{"formula": "Mn5FrSe8", "sg": "C2/m", "xc": "DFT (r2SCAN)", "magnetization M [μ_B/atom]": 1.43}
{"formula": "Cu2Ti3NbP6O24", "sg": "R3", "xc": "r2SCAN+U", "magnetization M [μ_B/atom]": 0.03}
{"formula": "Yb2GeSe4", "sg": "P21/m", "xc": "r2SCAN+rVV10", "magnetization M [μ_B/atom]": 0.01}
{"formula": "C7H7Cl2CuN7", "sg": "P-1", "xc": "r2SCAN+rVV10", "magnetization M [μ_B/atom]": 0.04}
{"formula": "Co2KCl6", "sg": "C2/c", "xc": "r2SCAN+U+rVV10", "magnetization M [μ_B/atom]": 0.00}
{"formula": "RuY7Br12", "sg": "R-3", "xc": "r2SCAN+rVV10", "magnetization M [μ_B/atom]": 0.05}
{"formula": "V5Sr3O12", "sg": "I41/acd", "xc": "r2SCAN+U", "magnetization M [μ_B/atom]": 0.35}
{"formula": "Pa2Br8F", "sg": "Immm", "xc": "r2SCAN+rVV10", "magnetization M [μ_B/atom]": 0.00}
{"formula": "Cr3MgAc4O12", "sg": "P-1", "xc": "r2SCAN+U", "magnetization M [μ_B/atom]": 0.10}
{"formula": "CoEuP2O7", "sg": "P-1", "xc": "r2SCAN+U", "magnetization M [μ_B/atom]": 0.36}
{"formula": "CuMnCrO4", "sg": "Imma", "xc": "r2SCAN+U", "magnetization M [μ_B/atom]": 0.86}
{"formula": "Ir3Hf2Yb", "sg": "P4/mmm", "xc": "DFT (r2SCAN)", "magnetization M [μ_B/atom]": 0.00}
{"formula": "InNiCoSc", "sg": "F-43m", "xc": "DFT (r2SCAN)", "magnetization M [μ_B/atom]": 0.00}
{"formula": "CuMg2Sc3", "sg": "P4/mmm", "xc": "DFT (r2SCAN)", "magnetization M [μ_B/atom]": 0.00}
{"formula": "AmRb3P2S8", "sg": "P21", "xc": "r2SCAN+rVV10", "magnetization M [μ_B/atom]": 0.43}
{"formula": "AuInCrTe3", "sg": "Cmcm", "xc": "r2SCAN+rVV10", "magnetization M [μ_B/atom]": 0.00}
{"formula": "AuCuRhMn", "sg": "I-4m2", "xc": "DFT (r2SCAN)", "magnetization M [μ_B/atom]": 0.00}
{"formula": "Rh5FeTi2", "sg": "Pbam", "xc": "DFT (r2SCAN)", "magnetization M [μ_B/atom]": 0.00}
{"formula": "Zn5Co5Y2", "sg": "Pmmm", "xc": "DFT (r2SCAN)", "magnetization M [μ_B/atom]": 0.56}
{"formula": "NiMg14CaO16", "sg": "Pmmm", "xc": "r2SCAN+U", "magnetization M [μ_B/atom]": 0.00}
{"formula": "Zn9CuRu2", "sg": "P4/mmm", "xc": "DFT (r2SCAN)", "magnetization M [μ_B/atom]": 0.00}
{"formula": "VScLiO4", "sg": "Imma", "xc": "r2SCAN+U", "magnetization M [μ_B/atom]": 0.00}
{"formula": "MnSc6O12", "sg": "R-3", "xc": "r2SCAN+U", "magnetization M [μ_B/atom]": 0.11}
{"formula": "Bi5MnLa3", "sg": "P63/mcm", "xc": "r2SCAN+rVV10", "magnetization M [μ_B/atom]": 0.43}
{"formula": "TaAm2AlO6", "sg": "I4/m", "xc": "DFT (r2SCAN)", "magnetization M [μ_B/atom]": 0.00}
{"formula": "C14H30CoN2O16", "sg": "P-1", "xc": "r2SCAN+U+rVV10", "magnetization M [μ_B/atom]": 0.05}
{"formula": "FeVGe", "sg": "C2/m", "xc": "DFT (r2SCAN)", "magnetization M [μ_B/atom]": 0.00}
{"formula": "Ti2CoIr2CuAl2", "sg": "P-4m2", "xc": "DFT (r2SCAN)", "magnetization M [μ_B/atom]": 0.00}
{"formula": "Gd2O2ICl", "sg": "P4mm", "xc": "r2SCAN+rVV10", "magnetization M [μ_B/atom]": 0.00}
{"formula": "Rh3Co3CaAs4", "sg": "P-6m2", "xc": "DFT (r2SCAN)", "magnetization M [μ_B/atom]": 0.00}
{"formula": "In4ZrSc5", "sg": "Pmmm", "xc": "DFT (r2SCAN)", "magnetization M [μ_B/atom]": 0.14}
{"formula": "MnYbNaO3", "sg": "Cmcm", "xc": "r2SCAN+U", "magnetization M [μ_B/atom]": 0.00}